First-principles data

crystal	symmetry	functional	density ρ [g/cm³]	E_coh per atom [eV per atom]
ZrSnS4	P2/m	PBE	3.42	4.51